Simulation summary

We ran rev-vdW-DF2 on Al(N(CH3)2)3 adsorbed on Al-terminated θ-CuAl2(001) precovered with 3.3 (Cp) per nm² (1.83 nm² cell) (remark: this method missed its lab check on clean surfaces; it binds differently on the clean surface) and found that its change in adsorption energy from the clean surface (positive if weaker) is 1.78 eV.
We ran r2SCAN+rVV10//rev-vdW-DF2 on NH3 adsorbate on Rh(111) with a preadsorbed Me-amd density of 2.5 nm⁻² (1.57 nm² cell, Me-amd: N,N'-dimethylacetamidinate) (remark: the same calculation in rev-vdW-DF2 missed its lab check on clean surfaces; the slab's lower magnetic state isn't used; the clean surface's cell may differ in width) and found that its change in adsorption energy from the clean surface (positive if weaker) is 0.28 eV.